## hydroxylated α-Al2O3 (0001) facet with bridge-bonded OH at a surface concentration of 15.3/nm², C atom (in C4H10AlO; bonded to 2 H, O and C) of the adsorbed product of the step O-AlEt2* + H2O2 → O-AlEt(OEt)* + H2O (earlier: AlEt3 monomer binds at O-H and loses Et as C2H6), coverage 0.73 per nm²
r2SCAN ΔSCF on r2SCAN+rVV10 geometries results
remark: its lab check passed, but had no case like this; the product may have lower forms
C 1s BE (vs. E_vac of the adsorbate-free surface, one-point calibration to experiment): 290.50 eV

## a-GaZnO (Ga:Zn = 1:2), Ga atom (bonded to 4 O; 3.54 Å from the defect) at an O vacancy holding one H (charge +1; as H on metal; the missing O was bonded to 1 Ga and 3 Zn; nearest metals Zn at 1.8 Å, Zn at 1.9 Å, Zn at 2.8 Å, Ga at 3.0 Å and Zn at 3.2 Å)
r2SCAN results
remark: such values missed their lab check; a learned potential made the glass; includes a lasting rearrangement of the glass
⁷¹Ga NMR quadrupolar coupling parameter C_Q: 8.9 MHz
η (EFG): 0.88

## Si2H6* → 2 SiH3* at the Si-terminated tetragonal MoSi2(112) surface covered beforehand by 16.9 F per square nanometre, 1.24 nm² cell
r2SCAN+rVV10//rev-vdW-DF2 results
remark: not checked against measurements; the surface itself rearranges; the layer rearranges into a higher form than its reference, and a lower one may exist; the layer has a lower arrangement that the search missed; may include a further rebuilding of the surface
ΔE of reaction with adsorbates at infinite separation: 0.75 eV

## indium(III) phosphide (InP) [F-43m, No. 216], ordered substitutional alloy with Ga occupying 1/8 of the In sites, neutral In7GaP8 cell of symmetry F-43m, in tension along [111], other stresses relaxed
r2SCAN results
elastic strain energy per atom under a tensile strain of 1%: 0.9 meV/atom
elastic strain energy per atom under a tensile strain of 2.5%: 5.7 meV/atom
elastic strain energy per atom under a tensile strain of 5%: 22.1 meV/atom
elastic strain energy per atom under a tensile strain of 7.5%: 48.4 meV/atom
elastic strain energy per atom under a tensile strain of 10%: 83.2 meV/atom
elastic strain energy per atom under a tensile strain of 12.5%: 124.5 meV/atom

## amorphous In-Ga-Zn-O (In:Ga:Zn = 1:3:6), Ga atom (bonded to 4 O; 3.00 Å from the defect) at an O vacancy (charge +2; the missing O was bonded to 1 Ga and 2 Zn; nearest metals Zn at 2.3 Å, Zn at 2.4 Å, Ga at 2.5 Å, Zn at 2.9 Å and Ga at 3.0 Å)
r2SCAN results
remark: such values missed their lab check; a learned potential made the glass
⁷¹Ga NMR quadrupolar coupling parameter C_Q: -14.7 MHz
η (EFG): 0.84

## m-zirconium dioxide, F at an interstitial site complexed with a F-on-O substitution, charge -1, spin 1/2, on the O site with 3 Zr at a mean 2.09 Å, about C1 symmetry, nucleus: F with 3 Zr at 2.24 to 2.52 Å, 1 F at 2.27 Å and 4 O at 2.36 to 2.54 Å, part of the defect, 2.52 Å from the atom with the most spin
r2SCAN on HSE06 geometries results
spin-up minus spin-down electron count in the atom's Voronoi cell: 0.016 electrons

## Cl on O's site in a stack of amorphous Ta2O5 between TiN(001) electrodes with 5.2 more O per nm², 2.2 Å from the electrode's outer plane at interface 1, at a site bonded to 1 Ta + 1 Ti, 8.6×10¹³ per cm²
HSE06 results
remark: one site in one model
Bader electrons gained by the electrode from the defect: 0.41
Bader charge of the Cl atom: -0.62 e

## amorphous In-Zn oxide (In:Zn = 2:1), O atom (bonded to 4 In; 3.34 Å from the defect) at interstitial H (charge -1; as a hydroxyl; nearest metals Zn at 2.4 Å, In at 2.8 Å, In at 2.9 Å, In at 3.0 Å and In at 3.1 Å)
HSE06 on r2SCAN geometries results
remark: such values missed their lab check; a learned potential made the glass; metals trap two of the electrons, and in HSE06 such forms are almost never as stable as charge +1
C_Q(¹⁷O): 1.19 MHz

## BeSe [F-43m], cleavage on the (111) plane, cut between atomic planes 2.24 Å apart, with Be outermost on one side and Se on the other
r2SCAN results
largest local moment μ_max for a cleavage gap opened by 2.6 Å without relaxation: 0.08 μB
largest local moment μ_max for a cleavage gap opened by 3.6 Å without relaxation: 0.11 μB

## A-type lanthana, vanadium-on-La substitution, charge +1, spin 1/2, about Cs symmetry, nucleus: La with 7 O at 2.36 to 2.64 Å, 4.0 Å from the atom with the most spin, mean of 2 alike
DD-PBE0 on HSE06 geometries results
spin-up minus spin-down electron count in the atom's Voronoi cell: 0.000 electrons

## polar orthorhombic (Pca21) Hf0.5Zr0.5O2 with Ba on 6.25% of the cation sites and W on 6.25% of the cation sites, stress-free, one quasi-random Hf14Zr14Ba2W2O64 cell, uniform polarization reversal through the tetragonal structure
r2SCAN+rVV10 results
remark: the tetragonal structure is distorted
average relative displacement of anions and cations on polarization reversal: 0.477 Å
path-averaged effective charge of an anion: -1.95 e

## CdTe (F-43m) with Cu on 3.12% of the Cd sites (4.5×10²⁰ cm⁻³), periodic array of neutral dopants, at the undoped r2SCAN+rVV10 lattice, no spin-orbit coupling
LAK on r2SCAN geometries results
remark: the same calculation in HSE06 missed its lab check; the mass is rough, as the band is strongly mixed
optical m* for p-type carriers: 0.691 m₀
unscreened plasma frequency: 0.949 eV

## a-InZnO (In:Zn = 1:3), O atom (bonded to 1 In and 3 Zn; 3.34 Å from the defect) at an O vacancy holding one H (charge +1; as H on metal; the missing O was bonded to 2 In and 2 Zn; nearest metals Zn at 1.9 Å, Zn at 2.2 Å, In at 2.4 Å, In at 2.4 Å and Zn at 3.1 Å)
r2SCAN results
remark: such values missed their lab check; a learned potential made the glass
C_Q(¹⁷O): -2.64 MHz
η (EFG): 0.39

## Pd_n cluster (n = 6) on silylated α-cristobalite SiO2(101) (OSiMe3 coverage 2.4 nm⁻², OH coverage 2.4 nm⁻²), lowest flat-lying form
r2SCAN+rVV10 results
remark: may include a change of the surface itself; an atom lies within the surface; the flat form may be barely stable, or a saddle; the flat form isn't level
shortest intracluster Pd–Pd distance: 2.58 Å
nearest-neighbor distance to a surface H atom: 1.70 Å
Bader charge transfer from the cluster to the support (positive when the cluster loses electrons): 0.01 e
cluster net spin magnetic moment from Hirshfeld analysis: 0.0 μB
energy to detach the cluster from the support with its shape held frozen (positive if bound): 5.24 eV

## gaseous AsH2(OiPr), name: isopropoxyarsine
binary-encounter-Bethe (BEB) theory on Hartree-Fock orbitals with an ωB97M-V threshold results
remark: this method missed its lab check
peak electron-impact TICS: 13.5 Å²

## Cl adatom on Rh(100)
r2SCAN+rVV10 results
remark: not checked against measurements; the program warned about an electronic state
E_ads (vs. isolated atom, negative = bound): -4.056 eV

## the reactant complex of the gas-phase protolysis Sn(N(CH3)2)4 + N2H4 → Sn(N(CH3)2)3(NH2NH) + HN(CH3)2, singlet
ωB97M-V//ωB97X-D3(BJ) results
remark: not checked against measurements
H_rel (298 K, separated reactants as zero): -29.8 kJ/mol

## gallium(III) phosphide (GaP), Cu-on-Ga substitution, charge -1, spin 1/2, about C1 symmetry, nucleus: P with 1 Cu at 2.29 Å and 3 Ga at 2.33 to 2.36 Å, 2.29 Å from the atom with the most spin
PBEsol on HSE06 geometries results
remark: the isotropic part lacks core polarization; in a test radical the isotropic part was over 25% off the all-electron value
isotropic ³¹P hyperfine coupling constant: 71.9 MHz
³¹P dipolar HFC A_dip (A∥ = A_iso + 2A_dip): 31.8 MHz

## beta-silicon nitride, P-on-Si substitution complexed with a Hf-on-Si substitution, charge 0, spin 1/2, about C1 symmetry, nucleus: Si with 4 N at 1.72 to 1.78 Å, 2.88 Å from the atom with the most spin
DD-PBE0 on HSE06 geometries results
remark: this charge is never the stable one; the isotropic part lacks core polarization
Fermi-contact hyperfine coupling a for silicon-29: -8.98 MHz
anisotropic HF interaction constant b for ²⁹Si (defined by A∥ = a + 2b): -10.3 MHz

## wurtzite GaN [P63mc], Mn on Ga's site next to interstitial N, charge -1, Cs symmetry, local vibrational mode: the highest of 3, mainly a stretch of N-N
HSE06 at r2SCAN's lattice results
harmonic vibrational frequency: 1182 cm-1

## ZrSiO4 [I41/amd], N on O's site next to P on Si's site, charge 0, Cs symmetry, local vibrational mode: the highest of 2, mainly a stretch of P-N
r2SCAN results
remark: its lab check passed, but had no case like this
isotopic shift in harmonic frequency on replacing the defect's ¹⁴N with ¹⁵N: -24.6 cm-1

## otherwise H-terminated Si(110), reaction F* + H* → HF(g) (recombinative desorption) at two top atoms that face each other across a trough (Ge-F and Ge-H), 1.25 nm² cell
rev-vdW-DF2//r2SCAN+rVV10 results
remark: not checked against measurements
energy of reaction to the separated products: 1.98 eV
reaction energy to the adsorbed products, before desorption: 1.76 eV
desorption energy E_des (gaseous product): 0.22 eV

## amorphous In-Ga-Zn-O (In:Ga:Zn = 1:3:2), Ga atom (neighbours O at 1.91, 1.91, 1.99, 2.06 and 2.12 Å; H at 1.88 Å; nearest metal Zn at 2.86 Å; 1.88 Å from the defect) at interstitial H (charge -1; as H on metal; nearest metals In at 1.9 Å, Ga at 1.9 Å, Zn at 2.0 Å, Ga at 3.1 Å and Ga at 3.3 Å)
r2SCAN results
remark: not checked against measurements; a learned potential made the glass; usually not the lowest form at this charge; without the cell's charged background, about 0.2 eV higher per unit of positive charge; with the core hole its sign may differ
initial-state Ga 1s core-level shift (CLS) from the mean Ga binding energy in the defect-free film: -0.06 eV
initial-state Ga 1s core-level shift (CLS) from the same atom's binding energy in the pristine structure: -0.33 eV

## GaSb (F-43m) with 6.25% of the Sb atoms replaced by Si (1.1×10²¹ cm⁻³), periodic array of neutral dopants, at the undoped r2SCAN+rVV10 lattice, no spin-orbit coupling
HSE06 on r2SCAN geometries results
remark: this method missed its lab check
calculated host band gap change from the same number of free holes alone (jellium countercharge, no dopant atoms): -0.028 eV
upward shift of the absorption onset energy (pristine host, same hole density, uniform neutralising background): 0.669 eV
hole optical effective mass (undoped host, same hole concentration, jellium background): 0.349 m₀
unscreened plasmon energy of the undoped host at matched hole density in a homogeneous neutralizing background: 2.08 eV